DFT results

formula, space group, case, functional, remark, base-10 logarithm of the solid solubility of phosphorus at 100 °C in atoms per matrix atom, base-10 logarithm of the solid solubility of phosphorus at 400 °C in atoms per matrix atom, base-10 logarithm of the solid solubility of phosphorus at 800 °C in atoms per matrix atom
W, Pm3̄n, "P–vacancy complex, the lowest of the inequivalent W sites, equilibrium vacancy concentration, 1 bar P2, compound formation suppressed", r²SCAN+rVV10 on rescaled r²SCAN geometries, not checked against measurements, -2.7, -3.2, -3.3
ZrN, Fm3̄m, "Pᵢ center, P kicks out one N and occupies its site, PH₃ and H₂ partial pressures of 1 bar each, neglecting compound formation", RPBE on rescaled r²SCAN geometries, not checked against measurements, -74.8, -41.1, -25.3